At the r2SCAN level, Ga2BaTeO6 [C2/c, monoclinic] shows an E_form of -2.02 eV/atom.
According to r2SCAN, Ga4AgIr3Sr2 [P-4m2, tetragonal] has a ρλ product along the least favorable axis of 30.0 ×10⁻¹⁶ Ω m².
At the r2SCAN level, TiPd4Cu [C2/m] shows a bulk modulus B of 179 GPa.
At the r2SCAN+U+rVV10 shifted to the HSE06 gap level, V3OF11 [P1] shows a static refractive index n(0) of 1.76, an electronic part of the relative permittivity (εel) of 3.10, a refractive index n (λ = 589 nm) of 1.80, a birefringence in the long-wavelength limit of 0.138, a Δn(589 nm) of 0.142 and an Abbe number of 25.